Calculated properties

crystal & symmetry & method & remark & calculated VBM–CBM gap [eV] \\
\hline
Pd$_{6}$In$_{2}$Te & #189 & HSE06 hybrid DFT & - & 0.00 \\
Li3TbY2Se6 & C2/m & HSE06 hybrid DFT & 4f levels left out & 2.37 \\
Mn3I7Br & P3m1 & HSE06 hybrid DFT & - & 0.00 \\
Na$_{3}$TcO$_{5}$ & #152 & HSE06 hybrid DFT & - & 3.04 \\